Task: estimate the r2SCAN with a full core hole result for an O atom (neighbours Ga at 1.90 Å (which has 4 O), Zn at 1.92 Å (4 O), Zn at 2.03 Å (4 O), Zn at 2.09 Å (5 O)) in amorphous InGaZnO_x (In/Ga/Zn molar ratio 1/3/6) (defect-free, melt-quenched sample 3, broadened by 1 eV, energy scale aligned to the experimental peak of ZnO) (remark: not checked against measurements; a learned potential made the glass).
Answer: peak cross-section of the O K-edge absorption (1st of 2 peaks) 1.06 Mb and peak cross-section of the O K-edge absorption (2nd of 2 peaks) 0.86 Mb

Task: estimate the HSE06 on r2SCAN geometries result for an In atom (bonded to 6 O at 2.12 to 2.42 Å) in amorphous In-Ga-Zn oxide (In:Ga:Zn = 3:1:2) (defect-free, quenched sample 6) (remark: such values missed their lab check, which had only other elements; a learned potential made the glass).
Answer: quadrupole coupling C_Q of ¹¹⁵In -114 MHz

Q: What does DFT (r2SCAN) give for the O_i–Si_Hf complex in monoclinic HfO2 (lowest formation energy configuration for each q) (remark: not checked against measurements)?
A: The lowest principal value of the elastic dipole (positive if it expands the crystal) (charge 0) is -0.5 eV, the middle principal value of the elastic dipole (positive if it expands the crystal) (charge 0) is 10.3 eV and the highest principal value of the elastic dipole (positive if it expands the crystal) (charge 0) is 13.0 eV.

Task: estimate the binary-encounter-Bethe (BEB) theory on Hartree-Fock orbitals with an ωB97M-V threshold result for gaseous tBu-amd (name: the neutral radical of the N,N'-di-tert-butylacetamidinato ligand) (remark: not checked against measurements).
Answer: electron energy at the peak of the ionization cross section 78 eV

Q: What does DFT (LDA) give for Ruddlesden-Popper-type Ba2ZrO4 ((001) thin film, 0% in-plane biaxial strain, P42/ncm, ideal Ruddlesden-Popper setting with a ≤ b) (remark: not checked against measurements; functionals give different space groups)?
A: The lattice constant a is 4.141 Å, the lattice constant b is 4.141 Å, the lattice constant c is 13.208 Å, the volume per formula unit is 113.25 Å³ and the mean bond angle at the anions that join octahedra is 177.3 degrees.

Task: estimate the DFT (LDA) result for Y-doped layered hexagonal Al0.75Sc0.25N (8.33% of cation sites, layers held flat) (εxx = εyy = +1% referred to the wurtzite phase's (0001) plane, one SQS realization, Al32Sc12Y4N48) (remark: not checked against measurements).
Answer: energy relative to the wurtzite film 168.4 meV per formula unit

Task: estimate the DFT (r2SCAN) result for the Σ21 (111) twist grain boundary in diamond-cubic C (remark: not checked against measurements).
Answer: work of separation to the crystal's plain, relaxed faces 6.43 J/m² and work of cleaving the perfect crystal on the boundary's planes 9.87 J/m²

Task: estimate the HSE06 on r2SCAN geometries result for an In atom (bonded to 5 O and 1 H; to 6 O without the defect; 2.13 Å from the defect) at an O vacancy holding one H (charge -1; as H on metal; the missing O was bonded to 2 In and 2 Zn; nearest metals Zn at 2.0 Å, In at 2.1 Å, In at 2.3 Å, Zn at 2.4 Å and Ga at 2.7 Å) in amorphous InGaZnO_x (In/Ga/Zn molar ratio 2/1/2) (remark: such values missed their lab check, which had only other elements; a learned potential made the glass; it may ionize in a larger cell; metals trap two of the electrons, and in HSE06 such forms are almost never as stable as charge +1).
Answer: quadrupole coupling C_Q of ¹¹⁵In 146 MHz

Q: What does r2SCAN + dilute-defect thermodynamics give for Al4Ca [I4/mmm] (Ca-rich by 0.2 at.%) (remark: this method missed its lab check on diffusion in compounds; a lower path may exist)?
A: The effective activation energy at 300 °C of diffusion by the Ca interstitial, formation plus migration (along c) is 3.86 eV.

Task: estimate the B3LYP-D4/C-PCM result for the aqueous cleavage of the Sn-O bond of Sn(OH)3-OSn(OH)3 (a cluster model of SnO2) by HO2⁻ (keeping its O-O bond) (3 further explicit waters, etchant at 1 mol/L, a path on which the metal first binds the new group) (remark: this method missed its lab check; the metal has fewer neighbors than in many solids, so may react far more easily than its film; the metal may hold too few waters; ωB97M-V's barriers on metals are below measured ones; forms with a further bridge, which can be much lower, were left out).
Answer: Gibbs energy rise at 25 °C (between the two points that set ωB97M-V's barrier) 37.1 kJ/mol

Task: estimate the DFT (r2SCAN) result for an H atom (neighbours Ga at 1.68 Å (which has 3 O), Zn at 1.76 Å (3 O); nearest O at 2.63 and 2.69 Å) at an O vacancy holding one H (charge +1; as H on metal; the missing O was bonded to 2 In, 1 Ga and 1 Zn; nearest metals Ga at 1.6 Å, Zn at 2.0 Å, In at 2.2 Å, In at 2.6 Å and Zn at 3.3 Å) in a-InGaZnO4 (cooling rate 3 K/ps) (remark: such values missed their lab check, which had only other elements; a learned potential made the glass).
Answer: quadrupole coupling C_Q of ²H 0.050 MHz and field-gradient asymmetry η 0.52

Q: What does r2SCAN+rVV10 give for perovskite LaAlO3 ((110) film at -2% biaxial strain, space group Imma, pseudocubic axes a ≤ b) (remark: this method missed its lab check; r2SCAN+rVV10 missed a lab check of how strain shifts anatase's soft mode)?
A: The soft-mode frequency along a is 190 cm-1, the soft-mode frequency along b is 190 cm-1, the soft-mode frequency along c is 197 cm-1, the soft-mode share of the ionic permittivity along a is 0.40, the soft-mode share of the ionic permittivity along b is 0.39 and the soft-mode share of the ionic permittivity along c is 0.76.

Task: estimate the ωB97M-V/SMD//B3LYP-D4 with 12 explicit outer waters result for CH4S(aq) (singlet; ligand, in any protonation state: methanethiolate).
Answer: mean total intrinsic atomic orbital charge on the outer waters -0.05 e

Task: estimate the hybrid DFT (HSE06) result for an O vacancy with added 2 H near the interface of amorphous Al2O3 on β-Ga2O3(-201) (1.1 Å deep in a-Al2O3, measured from interface 1) (remark: one site in one model; the passivant doesn't stay bonded at the defect; its depth differs with its charge).
Answer: net spin moment (charge state +4) 0.00 μB

Q: What does LAK on r2SCAN geometries give for a Ga atom (bonded to 4 O and 1 H; to 5 O without the defect; 1.98 Å from the defect) at an O vacancy holding one H (charge +1; as H on metal; the missing O was bonded to 2 In and 2 Ga; nearest metals Ga at 1.8 Å, Ga at 2.1 Å, In at 2.5 Å, In at 2.5 Å and Zn at 3.2 Å) in amorphous In-Ga-Zn oxide (In:Ga:Zn = 4:2:3) (remark: such values missed their lab check; a learned potential made the glass)?
A: The quadrupole coupling C_Q of ⁷¹Ga is 22.0 MHz.

Q: What does ωB97M-V//r2SCAN+rVV10 with a CCSD(T) cluster correction give for the reaction O-H* + SiHCl3 → O-SiHCl2* + HCl (first ligand exchange) on α-cristobalite SiO2(101) with single silanols (one OH per surface Si) at 4.9 per nm² (slab model with a 1.63 nm² lateral cell) (remark: not checked against measurements)?
A: The adsorption energy before reaction (negative if bound) is -0.45 eV, the reaction energy (from the separated reactants to the separated products) is -0.49 eV, the reaction energy (from the separated reactants to the adsorbed products, before desorption) is -0.82 eV and the desorption energy of the gaseous product is 0.33 eV.

Q: What does harmonic transition-state theory on optB88-vdW//rev-vdW-DF2 give for scission of surface-bound Al(CH3)2 into surface-bound Al(CH3) and CH3 on Ru(10-11) (remark: the same calculation in rev-vdW-DF2 missed its lab check on barriers)?
A: The log10 of the forward rate constant in s⁻¹ (200 °C) is 12.4, the log10 of the forward rate constant in s⁻¹ (300 °C) is 12.5, the log10 of the forward rate constant in s⁻¹ (400 °C) is 12.5 and the log10 of the backward rate constant in s⁻¹ (300 °C, per site at unit coverages) is 5.7.

Q: What does transition-state theory on r2SCAN+rVV10 give for the reaction SbH3(g) → SbH2* + H* (dissociative adsorption) at two bonded surface atoms (bare Si and bare Si) on otherwise H-covered Si(110) (1.25 nm² cell) (remark: this method missed its lab check on barriers)?
A: The log10 of the rate of crossing the barrier in s⁻¹ (from the gas at 1 Torr, per free site, 400 °C) is 4.4, the log10 of the rate of crossing the barrier in s⁻¹ (from the gas at 1 Torr, per free site, 600 °C) is 3.8, the log10 of the rate of crossing the barrier in s⁻¹ (from the gas at 1 Torr, per free site, 800 °C) is 3.5, the log10 of the rate of crossing the barrier in s⁻¹ (from the gas at 1 Torr, per free site, 1000 °C) is 3.4, the log10 of the rate constant of crossing the barrier in s⁻¹ (from the adsorbed state, 400 °C) is 11.4 and the log10 of the rate constant of crossing the barrier in s⁻¹ (from the adsorbed state, 600 °C) is 11.6.

Q: What does r2SCAN+rVV10 give for wurtzite AlN with a pair of Sc atoms on Al sites at the 180° domain wall on (21-30) (IDB* inversion domain boundary, kinks every 2½ unit cells, wall step by motion of these kinks, defect charge 0, positions (0.333, 0.667, 0) and (-0.667, -0.333, 0) in units of the nonpolar parent's lattice vectors, 1 defect per 82 Å² of wall)?
A: The shortest bond of Sc (at its best place at the wall) is 2.01 Å, the Bader charge of Sc (at its best place at the wall) is 1.87 e, the shortest bond of Sc (in its preferred domain) is 2.01 Å and the Bader charge of Sc (in its preferred domain) is 1.88 e.

Q: What does r2SCAN+rVV10 give for HCHO on clean RuAl(110) (not dissociated, surface concentration 1.00E14 cm-2) (remark: this method missed its lab check)?
A: The adsorption energy (negative if bound) is -1.96 eV.

Task: estimate the a collision-limit estimate on ωB97M(2)//PBE0-D3(BJ) result for the gas-phase reaction Si(CF3)Cl3 → Si(CF3)Cl2 + Cl (remark: not checked against measurements).
Answer: log10 of an upper bound on the high-pressure rate constant in s⁻¹ (200 °C) -33.5, log10 of an upper bound on the high-pressure rate constant in s⁻¹ (300 °C) -24.6 and log10 of an upper bound on the high-pressure rate constant in s⁻¹ (400 °C) -18.3

Task: estimate the r2SCAN+rVV10 result for the reaction Si-O + HF → Si-F + H-O of one molecule with one Si-O bond in non-crystalline SiOCN with 11 atom % H (represented by Si40O40N18C10H14) (one site selected for low final-state energy, d(Si–O) = 1.64 Å, ∠Si–O–Si = 144°, attacked Si with 3 O and 1 C neighbors, leaving O with 2 Si) (remark: the glass is a bond-switching model).
Answer: zero-point correction to the energy of the molecule beside the bond before it reacts (relative to the free gas and the empty glass) 0.09 eV, zero-point correction to the transition-state energy (relative to the free gas and the empty glass) 0.01 eV and zero-point correction to the reaction energy (from the free gas and the empty glass) 0.11 eV

Q: What does HSE06 ΔSCF on r2SCAN+rVV10 geometries give for a surface N atom (bonded to 3 Al, and to Hf of the adsorbate; 0.2 Å above the adsorbate-free surface's top heavy atom) beside the adsorbed product of the step Hf(NMe2)4 → Hf(NMe2)3* + NMe2* on clean AlN(10-10) surface (coverage 1.08 × 10¹⁴ cm⁻²) (remark: its lab check passed, but had no case like this; the product may have lower forms)?
A: The core-level N 1s binding energy (from the vacuum level of the adsorbate-free surface, calibrated to one measured line) is 401.37 eV and the core-level N 1s binding-energy shift (relative to the substrate's own line) is 0.25 eV.

Task: estimate the r2SCAN + T-matrix and Boltzmann transport result for P_i in alpha-Al2O3 [R-3c] (charge state +3, free-carrier scattering neglected, directionally averaged) (remark: this method missed its lab check on dopants that give free carriers; the defect's scattering is probably a little low).
Answer: threshold defect concentration (lowering the lattice thermal conductivity at 300 K by 10%) 1.9e+19 cm⁻³ and threshold defect concentration (lowering the lattice thermal conductivity at 300 K by 50%) 3.3e+20 cm⁻³